Calculations on monoclinic Li5O6Os (C2/m) with r²SCAN yield a shear modulus of 68.9 GPa, a Young's modulus of elasticity of 166 GPa, a ν of 0.21, a density ρ of 5.21 g/cc, a bulk modulus B of 94.2 GPa and a universal anisotropy of 0.38. Calculations on cubic LiS8Sc5 (F-43m) with r²SCAN yield an average Bader charge of Li of 0.89 e, an average Bader charge of Sc of 1.89 e and an average Bader charge of S of -1.29 e. With r²SCAN, we obtain for cubic MnRuTi2 (Fm-3m) a net spin moment of 0.16 μB per atom. Calculations on Sc3ZrRh4 (R-3m) with r²SCAN yield a ΔEf of -1.01 eV per atom. Calculations on hexagonal CaCu2Si (P63/mmc) with r²SCAN yield a ΔEf of -0.34 eV per atom. With r²SCAN, we obtain for orthorhombic BaCu2Ga5 (Immm) a small-sphere absorption in water over the 400–700 nm range of 11 μm²/μm³ and a small-sphere absorption in water over the 700–1350 nm range of 3.7 μm²/μm³. With r²SCAN shifted to the HSE06 gap, we obtain for monoclinic CaGeHNaO4 (P21) a long-wavelength limit of the optical refractive index n∞ of 1.65, an ion-clamped dielectric constant of 2.72, a RI at 589 nm of 1.67, a double refraction at long wavelengths of 0.051, a refractive-index anisotropy at 589 nm of 0.053 and a reciprocal dispersive power of 52. With r²SCAN, we obtain for rhombohedral ErLiSe2 (R-3m) a volume of 22.6 Å^3/atom.